Calculated properties

Ag2 Al1 Cu3, (001) surface slab, about 13 Å thick (on the ordered crystal's own axes), with Ni for the outermost Ag by DFT-PBEsol → work function 4.81 eV
Ca2RuAlO6 (Fm-3m) by LDA (VWN) (remark: not the ground state) → magnetic moment 0.10 μ_B/atom
O6 Os2 Sr1 (P$\bar{3}$1m, trigonal) by DFT-r2SCAN → a 5.309 Å, unit cell dimension c 5.122 Å, ρ 7.493 g cm⁻³, nearest-neighbor distance averaged over all atoms 2.012 Å, smallest interatomic separation 1.946 Å
Co2 Fe3 Ni3 (P4mm, tetragonal), (110) slab, 3.4 Å film by GAM → magnetic moment 1.85 μ_B/atom
Ir5 Rh1 (Amm2, orthorhombic), (110) slab, 6.9 Å film by DFT-HSE06 → work function 5.17 eV
chalcopyrite CuBSe$_{2}$ (I$\bar{4}$2d, tetragonal), bismuth-for-selenium substitution, 12.5% Bi by DFT-HSE06 → calculated largest E$_{g}$ near the Fermi energy 1.453 eV, calculated gap between the highest occupied and lowest unoccupied levels 0.000 eV
MgCu2SiS4 (Pmn21), Sb substituting for Mg, 1 in 4 by DFT-r2SCAN → substitution energy 4.48 eV
Rh1 Sc1 Te1 (F$\bar{4}$3m, cubic) by DFT-HSE06 → V/N 20.4 Å^3/atom